Computed values

Mg2Al2Se5 in P-3m1 / rev-vdW-DF2 / volume 23.4 Å^3/atom